Computed values

| crystal | case | functional | remark | Q_Bader of N (ground state) [e] | Bader charge of N with the core hole (hole charge included) [e] | gain in QTAIM electron population of the adsorbate due to the core hole (exaggerates the charge transfer) |
|---|---|---|---|---|---|---|
| OH-terminated α-cristobalite SiO2(101) bearing 4.9 single Si–OH groups per square nanometer | N atom (in NH2; bonded to 2 H, and to O of the surface; accepting an H bond from O, donating an H bond to O) of reacted NH (turned into NH2 (with H from the slab, on O)), coverage 0.61 per nm² | r2SCAN on r2SCAN+rVV10 geometries | other products may be lower | -0.65 | -0.78 | 0.58 |